triclinic BaIrGa3 (#2)
functional: r²SCAN
absolute value of eQV_zz/h at the iridium nucleus: 320 MHz
position of the highest-frequency peak in the iridium NQR spectrum: 162 MHz

monoclinic CaIrZnSn (#12)
functional: r²SCAN
Vzz(Ir): 7.59 ×10²¹ V/m²
Ir quadrupolar asymmetry parameter ηQ: 0.69

orthorhombic Ca2CuAu (#38), 197Au Mössbauer spectrum
functional: r²SCAN
quadrupolar splitting for Au: 1.79 mm/s
Vzz(Au): 15.7 ×10²¹ V/m²
Au quadrupolar asymmetry parameter ηQ: 0.71

monoclinic RbUCl4 (#15)
functional: r2SCAN+U shifted to the HSE06 gap
α_direct at λ = 589 nm: 2.8 per μm

tetragonal ZnAl2GeN4 (#121), Ge_Al defect, assuming phase equilibrium with the bulk decomposition products
functional: r2SCAN with HSE06 band edges
formation energy with the Fermi level at midgap: 0.01 eV

orthorhombic CrFe5Pt6 (#65)
functional: r2SCAN+SOC
MCA constant: 1.86 MJ/m³
MCA energy: 0.32 meV per magnetic atom
magnetic anisotropy field HK: 4.7 T
κ (magnetic hardness): 1.54
theoretical maximum energy product: 197 kJ/m³

film of I-42d CuInS2 (101) on I-42d SiO2 (110)
functional: r2SCAN+rVV10
ideal work of separation (W_sep): 0.27 J m-2
interface dipole (ID): -0.30 eV

trigonal W3MoTe6Se2 (#156), hole transport
functional: HSE06+SOC
max. power factor/τ (Seebeck magnitude ≥ 100 μV/K, T = 900 K): 8.8 ×10¹⁰ W/(m K² s)

Ag2MnCr2S6 (C2/m)
functional: r2SCAN+SOC
MCA constant: 0.032 MJ/m³
MCA energy: 0.015 meV per magnetic atom

monoclinic AgSc(SeO4)2 (#12)
functional: r²SCAN
rms displacement u_rms of Ag along [100] at T = 298 K: 0.168 Å
square root of the b-axis mean-square displacement of Ag at 298 K: 0.227 Å
Ag c-axis RMS displacement at 298 K: 0.127 Å
rms displacement u_rms of Sc along [100] at T = 298 K: 0.098 Å
square root of the b-axis mean-square displacement of Sc at 298 K: 0.086 Å
Sc c-axis RMS displacement at 298 K: 0.118 Å

monoclinic GeTa2O6 (#9), Ta_i defect, at the allowed chemical potentials that minimize its formation energy
functional: r2SCAN with HSE06 band edges
remark: further charges may be stable
energy of formation for net charge +4 with the electron chemical potential at the VBM: -2.65 eV
energy of formation for net charge +3 with the electron chemical potential at the VBM: -0.69 eV
energy of formation for net charge +2 with the electron chemical potential at the VBM: 1.62 eV

Tb contact to AlGaAs2 (001)
functional: r2SCAN with HSE06 band edges
remark: this method failed a lab check: a barrier's change between two contacts on one III–V crystal; this method failed a lab check: a barrier's change between two nitrides or other such compounds on Si or Ge; 4f levels left out
ΦBn: 0.36 eV